Calculated properties

compound	case	functional	remark	calculated mean energy of the third-lowest minority-spin impurity band in the gap (above the valence band edge) [eV]	calculated bottom of the third-lowest minority-spin impurity band in the gap (above the valence band edge) [eV]	calculated top of the third-lowest minority-spin impurity band in the gap (above the valence band edge) [eV]	filling of the third-lowest minority-spin impurity band in the gap [%]	share on Be of the third-lowest minority-spin impurity band in the gap [%]	share on Be's neighbors of the third-lowest minority-spin impurity band in the gap [%]
Be-doped 3C-SiC (F-43m) with 3.12% of the C sites substituted (1.5×10²¹ cm⁻³)	neutral impurities periodically arranged on sites of -42m symmetry, undoped crystal's r2SCAN cell dimensions, no spin-orbit interaction	HSE06 on r2SCAN geometries	not checked against measurements; another form is close in energy, and other methods may prefer it; the valence band edge is ill-defined	2.19	2.03	2.33	0.0	26	33